First-principles data

compound; symmetry; case; method; ⁶⁷Zn quadrupolar coupling constant CQ [MHz]; N↑ − N↓ in the atom's Voronoi cell [electrons]
wurtzite ZnO; P63mc; In on Zn's site next to N on O's site, charge +1, spin 1/2, about C1 symmetry, nucleus: Zn with 3 O at 1.93 to 1.96 Å and 1 N at 2.12 Å, 2.12 Å from the atom with the most spin; DD-PBE0 on HSE06 geometries; 36.2; 0.065